Computed values

[r2SCAN with HSE06 band edges] HgCdO2 [C2/m], V_Cd center, atomic chemical potentials pinned by the products of host decomposition (remark: further charges may be stable; The perfect crystal gains by a distortion that a defect or a carrier set off in the larger supercell, so it is probably unstable at 0 K, and these numbers are for the undistorted form): energy of defect formation with the Fermi level at the gap centre = 4.34 eV
[r2SCAN with HSE06 band edges] Li2O [Fm-3m], V_O center, growth conditions most conducive to defect formation (remark: further charges may be stable): energy of defect formation with the Fermi level at the gap centre = 0.89 eV